{"formula": "LaV15F48", "sg": "P-1", "xc": "r2SCAN+U", "V/N [A^3/atom]": 12.9}